DFT results

BiLuO₃ (#148), 2 GPa by HSE06 -> calculated band gap Eg 3.64 eV
Mg5CdS2Se4 (P1) by r2SCAN -> volume 25.4 Å³ per atom
ordered Ta₀.₅Nb₀.₅Co₂B₂ (#65) by HSE06 -> bulk modulus 317 GPa
Ni₂Nb (#71) by LAK -> calculated band gap Eg 0.00 eV